First-principles data

According to r2SCAN, MgHfRuIr (space group F-43m) has a formation energy of -0.67 eV per atom.
At the r2SCAN level, HfNb<sub>2</sub>Be<sub>9</sub> (space group R-3m) shows a formation energy of -0.26 eV per atom.